FePtSbO6 (space group P-31c), (10-10) surface, ending in half a plane of Fe2O4 over PtSbO4, from the bulk band edges by HSE06 → EA 4.66 eV
CdZnTe2 (space group Cm), self-trapped hole by r2SCAN+rVV10 (remark: no self-trapped carrier was found) → self-trapping energy E_ST 0.00 eV